Calculated properties

As$_{3}$GaIn$_{2}$ in P3m1, +4.5% equibiaxial strain in (0001), other strain components zero; PBEsol; lowest optical phonon at the zone centre (negative if imaginary) 41.09 cm⁻¹